Simulation summary

Crystal & Symmetry & Method & Remark & Highest phonon wavenumber at q = 0 (without LO–TO splitting) [cm-1] \\
\hline
intermetallic CaLa₂Hg₃ & #123 & HSE06 & without LO-TO splitting & 151 \\